Simulation summary

[r²SCAN] Si2N2O on Si(001), Si dangling bond (backed by three Si, a centre of the Pb family) near the interface, 0.8 Å into the Si from interface 1, total charge 0, reaction: Si-H + HF → Si-F + H2 (remark: one path at one site in one model; an end point may not be fully relaxed; not checked against measurements): activation barrier in the forward direction = 0.33 eV, backward barrier = 1.24 eV, energy difference between final and initial states, E_f − Ei = -0.91 eV
[r²SCAN] a-HfO2/a-InGaZn4O7 interface with a nearby oxygen vacancy, 1.8 Å into the amorphous HfO2 from interface 2, total charge +2, reaction: H in the O vacancy + H on a nearby anion → the vacancy + H2 (remark: one path at one site in one model; not checked against measurements): activation barrier in the forward direction = 0.98 eV
[r²SCAN] a-SiO2/a-InGaZnO4 interface with a nearby oxygen vacancy, 1.2 Å into the amorphous InGaZnO4 from interface 2, total charge +2, reaction: H in the O vacancy + H on a nearby anion → the vacancy + H2 (remark: one path at one site in one model; the bonds that change differ from those named; may include a change elsewhere in the stack; the reactants have a lower arrangement; not checked against measurements): activation barrier in the forward direction = 0.76 eV, energy difference between final and initial states, E_f − Ei = -0.09 eV
[RPBE] a-Al2O3/a-InGaZnO4 interface with a nearby oxygen vacancy, 1.6 Å into the amorphous InGaZnO4 from interface 2, total charge 0, reaction: the O vacancy + H2 → 2 H on its cations (remark: one path at one site in one model; not checked against measurements): activation barrier in the forward direction = 1.25 eV, backward barrier = 0.92 eV, energy difference between final and initial states, E_f − Ei = 0.33 eV
[RPBE] near-interface Si dangling bond backed by three N, Si3N4 on the polar faces of Al0.25Ga0.75N, 5.1 Å into the amorphous Si3N4 from interface 2, the N face, (000-1), of Al0.25Ga0.75N against Si3N4, total charge 0, reaction: Si-H + H′2 → Si-H′ + HH′ (remark: one path at one site in one model; not checked against measurements): activation barrier in the forward direction = 2.14 eV
[LC-ωPBE] near-interfacial As-centered dangling bond (back-bond atoms: 2 Ga) in Al2O3-covered, As-terminated GaAs(001), 0.7 Å into the GaAs from interface 1, the upper As-terminated (001) face of GaAs against Al2O3, total charge 0, reaction: among the atoms of As• + HF, a step that breaks As-As, O-Al and F-H and forms As-H, As-As and Al-F (remark: one path at one site in one model; a more direct path may be much lower; an end point may not be fully relaxed; may include a change elsewhere in the stack; not checked against measurements): activation barrier in the forward direction = 0.65 eV
[LC-ωPBE] a C dangling bond (backed by three Si) near the interface of SiO2 on the polar faces of 4H-SiC, 0.8 Å into the 4H-SiC from interface 2, the C face, (000-1), of 4H-SiC against SiO2, total charge 0, reaction: C• + H2O → C-OH + H (remark: one path at one site in one model; the released atom ends up bonded, not free; an end point may not be fully relaxed; the path dips below its start; not checked against measurements): activation barrier in the forward direction = 3.31 eV, energy difference between final and initial states, E_f − Ei = 2.18 eV
[HSE] regular Si-O bond near the interface of SiO2 on Si(001), 0.7 Å into the amorphous SiO2 from interface 1, total charge 0, reaction: among the atoms of Si-O + H2, a step that breaks H-H and forms Si-H and O-H (remark: one path at one site in one model; a more direct path may be much lower; not checked against measurements): activation barrier in the forward direction = 2.21 eV, backward barrier = 0.63 eV
[HSE] a-Al2O3/a-In3GaZn2O8 interface with a nearby oxygen vacancy, 1.3 Å into the amorphous Al2O3 from interface 1, total charge +1, reaction: H in the O vacancy → the vacancy + H on a nearby anion (remark: one path at one site in one model; an end point may not be fully relaxed; the reactants have a lower arrangement; not checked against measurements): activation barrier in the forward direction = 1.43 eV, energy difference between final and initial states, E_f − Ei = 0.30 eV
[LC-ωPBE] near-interface Si dangling bond with three O back-bonds at SiO2/Si-strained Si0.5Ge0.5(001), 3.6 Å into the amorphous SiO2 from interface 2, total charge 0, reaction: Si• + HF → Si-F + H (remark: one path at one site in one model; the released atom ends up bonded, not free; not checked against measurements): activation barrier in the forward direction = 1.09 eV
[HSE] interfacial Si dangling bond with two Si and one Ge neighbours at HfO2/SiO2 on Si0.5Ge0.5(001) coherently strained to Si, 0.5 Å into the Si0.5Ge0.5 from interface 1, the upper (001) face of Si0.5Ge0.5 against SiO2, total charge 0, reaction: Si• + H2 → Si-H + H (remark: one path at one site in one model; the bonds that change differ from those named; the released atom ends up bonded, not free; this method missed its lab check): activation barrier in the forward direction = 1.44 eV, backward barrier = 1.22 eV, energy difference between final and initial states, E_f − Ei = 0.21 eV
[HSE] an O vacancy near the interface of Al2O3 on cation-terminated In0.5Ga0.5As(001), 1.0 Å into the amorphous Al2O3 from interface 1, the upper cation-terminated (001) face of In0.5Ga0.5As against Al2O3, total charge +1, reaction: H in the O vacancy → the vacancy + H on a nearby anion (remark: one path at one site in one model; not checked against measurements): activation barrier in the forward direction = 2.42 eV, backward barrier = 0.93 eV, energy difference between final and initial states, E_f − Ei = 1.49 eV
[RPBE] dangling bond on an N atom bonded to two Si, near Si3N4/polar-GaN interfaces, 1.8 Å into the amorphous Si3N4 from interface 2, the N face, (000-1), of GaN against Si3N4, total charge 0, reaction: N-H → bare N + H on a nearby anion (remark: one path at one site in one model; not checked against measurements): activation barrier in the forward direction = 0.99 eV, backward barrier = 0.89 eV, energy difference between final and initial states, E_f − Ei = 0.09 eV
[r²SCAN] N3≡Ga• dangling bond near the SiO2/GaN(1-100) interface, 0.7 Å into the GaN from interface 2, total charge 0, reaction: Ga• + H2 → Ga-H + H (remark: one path at one site in one model; a doubtful saddle; no saddle lies above both ends; not checked against measurements): activation barrier in the forward direction = 1.22 eV
[HISS] a regular In-O bond near the interface of amorphous Al2O3 on amorphous InGaZn4O7, 2.0 Å into the amorphous InGaZn4O7 from interface 2, total charge 0, reaction: among the atoms of In-O + HF, a step that breaks In-O, Zn-F, Zn-O, Zn-O, O-H and Al-O and forms In-F, Zn-O, Zn-O, Zn-F, O-Al, Al-O and O-H (remark: one path at one site in one model; a more direct path may be much lower; not checked against measurements): activation barrier in the forward direction = 0.67 eV, backward barrier = 1.47 eV
[HISS] Si dangling-bond defect of the Si_2O≡Si type near the interface of HfSiO4 on Si(001), 0.6 Å into the Si from interface 2, the lower (001) face of Si against HfSiO4, total charge +1, reaction: Si-H + H on an anion → bare Si + H2 (remark: one path at one site in one model; the reactants have a lower arrangement; the same calculation in HSE06 missed its lab check): activation barrier in the forward direction = 0.85 eV, energy difference between final and initial states, E_f − Ei = 0.75 eV